First-principles data

We ran r²SCAN on HSE06 geometries on a fluorine–titanium defect pair (F$_{O}$–Ti$_{Mg}$) in periclase (magnesia) (charge 0, spin 3/2, about Cs symmetry, nucleus: F with 3 Mg at 2.00 to 2.04 Å and 1 Ti at 2.28 Å, part of the defect, 2.28 Å from the atom with the most spin) and found that its net unpaired spin inside the atomic Voronoi polyhedron is 0.116 electrons. We ran r²SCAN on a Zn atom (bonded to 3 O; to 4 O without the defect; 1.82 Å from the defect) at an O vacancy (charge 0; the missing O was bonded to 4 Zn; nearest metals Zn at 1.6 Å, Zn at 1.7 Å, Zn at 1.8 Å, Zn at 1.8 Å and Ga at 3.5 Å) in amorphous phase of In-Ga-Zn-O with 1:1:4 cation stoichiometry (remark: not checked against measurements; a learned potential made the glass; with the core hole its sign may differ) and found that its Zn 1s binding energy shift in the initial-state approximation, relative to the Zn mean in the pristine film is 0.96 eV and its ΔE$_B$(Zn 1s, initial state) with respect to the same site in the defect-free cell is 1.01 eV.